Computed values

DFT-r2SCAN gives orthorhombic RhIr2 intermetallic (space group Immm) a compression modulus of 349 GPa.